DFT results

1. a Si vacancy near the interface of HfO2/SiO2 on Si(001), 1.7 Å into the Si from interface 1, the upper (001) face of Si against SiO2, at a site bonded to 4 Si: HSE06 hybrid DFT (remark: one site in one model; the defect moves or rebonds away from this site; this method missed its lab check) isotropic part of the 29Si hyperfine tensor at the atom with the largest spin, charge state +1 -272.4 MHz
2. Si substituting for C close to the interface between SiO<sub>2</sub> and 4H-SiC(11-20), in 4H-SiC, 6.8 Å from interface 1, site coordinated by 4 Si: HSE06 hybrid DFT (remark: one site in one model; this method missed its lab check) isotropic part of the 29Si hyperfine tensor at the atom with the largest spin, charge state +2 -4.3 MHz
3. single Si vacancy in the near-interface region of Si<sub>3</sub>N<sub>4</sub> on (111)-oriented Si, Δz = 7.0 Å into Si from interface 1, site with coordination 4 (all Si): HSE06 hybrid DFT (remark: one site in one model; this method missed its lab check) isotropic part of the 29Si hyperfine tensor at the atom with the largest spin, charge state -1 -446.3 MHz